Computed values

formula	symmetry	case	lab value	theory	remark	result
Ga₂Pt₃Si₄	P3̄m1	-	-	r2SCAN	-	crystal density 9.46 g/cc; formation energy with respect to competing phases -5 meV/atom; cohesive energy 5.14 eV per atom; N(EF) 0.20 per eV per atom
CaNaPd₆	P4/mmm	-	-	r2SCAN	the magnetic order is undecided	highest magnetic moment on any atom 0.09 Bohr magnetons; μ0M 0.03 T; absolute spin polarisation at the Fermi level 12 %; E(lowest non-FM order) − E(FM) 0.0 meV per magnetic atom
Sc3ZrGaSi2Te	Cmcm	-	-	r2SCAN+rVV10	-	formation energy from the elements -0.96 eV per atom
Bi₂Rh	P2₁/c	(001) face	-	r2SCAN	-	work function 4.32 eV
BaMg₂Si₂	I4/mmm	-	-	r2SCAN	-	crystal density 3.37 g/cc; formation energy with respect to competing phases -9 meV/atom; cohesive energy 3.36 eV per atom; N(EF) 0.15 per eV per atom
NaPt	P4/mmm	-	-	r2SCAN	-	volume per atom 17.1 A^3/atom
GdH₃Lu₂O₃	I4̄m2	-	-	r2SCAN+U ΔSCF, scaled to measurement	-	est. first 4f-to-5d transition energy of Ce(III) in absorption 2.27 eV
AlGeNi₄Zn₂	Pmmm	-	-	r2SCAN	-	net spin moment 0.00 μ_B/atom
Li₂Pd₂Y	P4/mmm	-	-	r2SCAN	-	crystal density 5.92 g/cc; formation energy with respect to competing phases 18 meV/atom; cohesive energy 3.66 eV per atom; N(EF) 0.36 per eV per atom
CsGa₂Sb₄Ta₈	P4/mmm	-	-	r2SCAN	-	crystal density 10.18 g/cc; formation energy with respect to competing phases 91 meV/atom; cohesive energy 5.56 eV per atom; N(EF) 0.66 per eV per atom
Ba3Fe2TiO8	P4/mmm	-	-	r2SCAN+U	-	bulk modulus B 140 GPa
AlLa₃O₆	Cmc2₁	-	-	G0W0@r2SCAN	-	G0W0-corrected r2SCAN minimum direct band gap 7.00 eV; energy of the minimum direct gap above Eg in r²SCAN-based G₀W₀ 0.15 eV
zincite (zinc monoxide)	-	-	formation enthalpy = -350.5 kJ/mol (wurtzite, 298.15 K)	r2SCAN	-	formation energy from the elements -1.64 eV per atom
Mg₂S₃Zn	Cmc2₁	(110) face	-	r2SCAN	-	surface energy 0.56 J/m2
Nd6Mg3GeSe14	P3	(02-21) surface	-	r2SCAN	-	surface energy 0.60 J/m2
B₄Ba₃In₃N₄Sn	P3m1	-	-	r2SCAN	-	volume per atom 22.5 A^3/atom
Al₂AsP	P4̄m2	(113) face	-	r2SCAN	-	surface energy 1.18 J/m2
AlNb	P4/mmm	-	-	r2SCAN	-	volume per atom 16.7 A^3/atom
Ca₃O₉Sc₄	Amm2	(011) face	-	r2SCAN	-	surface energy 1.53 J/m2
Be₃S₂Se	Cmc2₁	-	-	HSE06	-	volume per atom 15.2 A^3/atom
CdIn₄S₄Se₄Zn	Pm	(001) face	-	r2SCAN+rVV10	-	surface energy 0.18 J/m2
Ni₅O₁₅Sb₄	P3̄	(0001) face	-	r2SCAN	-	non-dissociative H₂O adsorption energy with the r2SCAN functional -0.89 eV
CuTe₂Zn	R3m	slab: large	-	r2SCAN	+0.50 eV on another face	r²SCAN adsorption energy difference ΔE_H − ΔE_CO 0.87 eV
CaSnSe2	P4/mmm	-	-	r2SCAN+rVV10	-	net spin moment 0.00 μ_B/atom
C₄Hg₄Zr₅	P3̄m1	(0001) face	-	r2SCAN	-	surface energy 0.43 J/m2
NiThN2	P4/mmm	-	-	r2SCAN	-	volume per atom 12.7 A^3/atom
VO (vanadium(II) oxide)	C2/m	-	VO (Fm-3m): density = 5.76 g/cm³ (288 to 298 K)	r2SCAN+U	-	crystal density 5.22 g/cc; formation energy with respect to competing phases 128 meV/atom; N(EF) 0.13 per eV per atom
BaLaO₃RuScSi	P4/nmm	-	-	PBEsol	-	bulk modulus B 124 GPa
AlCuP₄Si₂	I4̄	-	-	HSE06	-	volume per atom 18.5 A^3/atom
Ag₂AlGaO₄	P3̄m1	-	-	r2SCAN	-	volume per atom 11.5 A^3/atom
AgCuNa₂PdPt	Cm	(001) face	-	RPBE	relaxed again to a volume 8% larger than its try's	H adsorption energy (RPBE) -0.43 eV; energy of adsorption of OH (GGA-RPBE) -0.18 eV; difference in adsorption energy (H minus OH) calculated with the RPBE functional -0.25 eV
InSSe	P2₁/c	-	-	r2SCAN+rVV10	-	formation energy from the elements -0.52 eV per atom